First-principles data

4H-SiC, Si on the C site paired with vanadium replacing Si, 4H polytype, charge -1, spin 1, on the quasi-cubic site of C and the quasi-cubic site of Si, about C3v symmetry, nucleus: Si with 4 C at 1.89 to 1.91 Å, 4.33 Å from the atom with the most spin | DD-PBE0 on HSE06 geometries | Voronoi atomic spin population ρ: 0.004 electrons
o-HfO2 (Pca2_1, No. 29), C replacing O paired with Mg replacing Hf (CO–MgHf), charge +1, spin 1/2, on the O site with 3 Hf at a mean 2.10 Å, about C1 symmetry, nucleus: Mg with 6 O at 1.96 to 2.34 Å and 1 C at 2.22 Å, part of the defect, 2.22 Å from the atom with the most spin | PBEsol on HSE06 geometries (remark: the electron may be partly the host's own) | Voronoi atomic spin population ρ: 0.022 electrons